Simulation summary

Compound; System; Functional; Remark; Core-level In 3d binding-energy shift (relative to its element's mean in the defect-free film, mean over 6 sites where that is In) [eV]; Core-level In 3d binding-energy shift (relative to its element's mean in the defect-free film, lowest of 6 sites where that is In) [eV]; Core-level In 3d binding-energy shift (relative to its element's mean in the defect-free film, highest of 6 sites where that is In) [eV]
amorphous In-Zn oxide (In:Zn = 1:2); metal atom (of those within 4 Å) whose 1s level changes most at interstitial H (charge +1); LAK ΔSCF on r2SCAN geometries; "not checked against measurements; a learned potential made the glass; without the cell's charged background, about 0.2 eV higher per unit of positive charge; some sites include a lasting rearrangement of the glass"; 0.21; 0.00; 0.47